{"compound": "Cu2 Ga2 Se3 Te1", "space_group": "C2", "system": "[100], [010] shear strain component = +3.6%", "method": "DD-r2SCANH+SOC", "calculated band-gap energy [eV]": 1.09}
{"compound": "ordered ZnSe0.5Te0.5", "space_group": "R3m", "system": "under biaxial strain of +1% in the (0001) plane", "lab value": "unstrained ZnSe0.5Te0.5 (alloy, F-43m): band gap = 2.3 eV", "method": "GLLB-SC", "calculated band-gap energy [eV]": 1.13}
{"compound": "barium lanthanum telluride BaLaTe2", "space_group": "R-3m", "system": "under biaxial strain of +1% in the (0001) plane", "method": "SOGGA", "calculated band-gap energy [eV]": 0.00}
{"compound": "lutetium scandium indium oxide Lu2ScInO", "space_group": "P4/mmm", "method": "optB88-vdW", "calculated band-gap energy [eV]": 0.00}
{"compound": "V2CSn MAX phase", "method": "SCAN", "calculated band-gap energy [eV]": 0.00}
{"compound": "1T-silicon ditelluride", "system": "+1% [11-20] uniaxial strain", "method": "BEEF-vdW", "calculated band-gap energy [eV]": 0.00}
{"compound": "MoSi2", "space_group": "Cmcm", "method": "vdW-DF2", "calculated band-gap energy [eV]": 0.00}
{"compound": "Pb3 S1 Se2 Sn1 Te1", "space_group": "Pmm2", "system": "-1% [100] uniaxial strain", "method": "PBEsol0", "calculated band-gap energy [eV]": 1.23}